First-principles data

1. monoclinic HfO₂ (P2₁/c, no. 14), F-on-O substitution next to the O vacancy, on the O site with 3 Hf neighbours at a mean 2.08 Å and the O site with 3 Hf neighbours at a mean 2.08 Å, net spin 0 μB at charge +3 and 1 μB at charge +2: HISS (remark: the pair isn't bound at some charges; such values missed their lab check) 0 K emission peak width (FWHM) for capture of a CBM electron by the +3 charge state 0.52 eV